Simulation summary

KMo₃S₃ (space group P6₃/m) was studied in DFT (r2SCAN), where its imaginary part of the dielectric constant due to interband transitions at 3 eV equals 15 and its imaginary part of the dielectric constant due to interband transitions at 5 eV equals 8.2. Within DFT (r2SCAN), Y₃NiGa₃Sn₂ (space group P6̄2m) is found to have an imaginary part of the dielectric constant due to interband transitions at 0.5 eV of 23, an imaginary part of the dielectric constant due to interband transitions at 0.75 eV of 17, an imaginary part of the dielectric constant due to interband transitions at 1 eV of 24, an imaginary part of the dielectric constant due to interband transitions at 1.25 eV of 26, an imaginary part of the dielectric constant due to interband transitions at 1.5 eV of 25 and an imaginary part of the dielectric constant due to interband transitions at 2 eV of 25. Ca₃Pd₄Ga₂ (space group C2/m) was studied in DFT (r2SCAN), where its imaginary part of the dielectric constant due to interband transitions at 3 eV equals 5.9 and its imaginary part of the dielectric constant due to interband transitions at 5 eV equals 4.7. LaYNiCu (space group F4̄3m) was studied in DFT (r2SCAN), where its imaginary part of the dielectric constant due to interband transitions at 3 eV equals 13 and its imaginary part of the dielectric constant due to interband transitions at 5 eV equals 8.8. Sr₂CuO₄ (space group I4/mmm) was studied in DFT (r2SCAN), where its imaginary part of the dielectric constant due to interband transitions at 0.5 eV equals 12, its imaginary part of the dielectric constant due to interband transitions at 0.75 eV equals 6.4, its imaginary part of the dielectric constant due to interband transitions at 1 eV equals 4.1, its imaginary part of the dielectric constant due to interband transitions at 1.25 eV equals 5.2, its imaginary part of the dielectric constant due to interband transitions at 1.5 eV equals 6.5 and its imaginary part of the dielectric constant due to interband transitions at 2 eV equals 5.1. Within DFT (r2SCAN), Ni₂RhZn₃ (space group Cmmm) is found to have an imaginary part of the dielectric constant due to interband transitions at 3 eV of 8.4 and an imaginary part of the dielectric constant due to interband transitions at 5 eV of 9.3. Within DFT (r2SCAN), Sc₂TaAl₉ (space group P4/mmm) is found to have an imaginary part of the dielectric constant due to interband transitions at 0.5 eV of 61, an imaginary part of the dielectric constant due to interband transitions at 0.75 eV of 42, an imaginary part of the dielectric constant due to interband transitions at 1 eV of 33, an imaginary part of the dielectric constant due to interband transitions at 1.25 eV of 27, an imaginary part of the dielectric constant due to interband transitions at 1.5 eV of 23 and an imaginary part of the dielectric constant due to interband transitions at 2 eV of 18. SrZnGa₂Sn (space group Imm2) was studied in DFT (r2SCAN), where its imaginary part of the dielectric constant due to interband transitions at 0.5 eV equals 112, its imaginary part of the dielectric constant due to interband transitions at 0.75 eV equals 44, its imaginary part of the dielectric constant due to interband transitions at 1 eV equals 26, its imaginary part of the dielectric constant due to interband transitions at 1.25 eV equals 17, its imaginary part of the dielectric constant due to interband transitions at 1.5 eV equals 22 and its imaginary part of the dielectric constant due to interband transitions at 2 eV equals 23.